r2SCAN+rVV10//rev-vdW-DF2 run on titanium(IV) fluoride (TiF4) in Pnma, orthorhombic (remark: not checked against measurements; has imaginary modes) finished: heat of formation = -3.65 eV/atom; vs measured: formation enthalpy -1649.3 kJ/mol (298.15 K)
rev-vdW-DF2 run on beta-platinous iodide in P21/c, monoclinic (remark: not checked against measurements) finished: heat of formation (from solid Pt and I₂ gas) = -0.38 eV/atom
RPBE//rev-vdW-DF2 run on vanadous chloride (VCl2) in C2/m, monoclinic (remark: not checked against measurements; open d shells are described poorly without a U) finished: heat of formation = -1.15 eV/atom; vs measured: VCl2 (CdI2 type, P-3m1): formation enthalpy -110 kcal/mol, or -1.59 eV/atom (298 K)
r2SCAN+rVV10//rev-vdW-DF2 run on gamma-molybdenum monocarbide (remark: not checked against measurements) finished: heat of formation = -0.19 eV/atom; vs measured: formation enthalpy -8.4 kJ/mol (simple hexagonal, 298 K)